Task: estimate the DFT-PBEsol result for Al5P2As3 in I-4m2 (+2% uniaxial strain along [100], other dimensions held).
Answer: computed VBM–CBM gap 1.25 eV

Task: estimate the GW (G0W0 from PBE) result for rutile titanium(IV) oxide in P42/mnm.
Answer: computed VBM–CBM gap 3.22 eV
Measurements on it find a band gap of 3.03 eV (rutile, direct forbidden).